{"formula": "CoSi₂(111) (Fm3̄m) on a BN(110) (F4̄3m) substrate", "xc": "r²SCAN+rVV10", "shortest distance across the interface [Å]": 1.83, "interface dipole [eV]": 0.287}
{"formula": "Zn₂CuPS", "sg": "P4₂/nmc", "xc": "r2SCAN", "volumetric mass density [g/cm3]": 4.90, "energy relative to competing phases [meV per atom]": 158, "cohesive energy of the solid [eV atom⁻¹]": 3.00}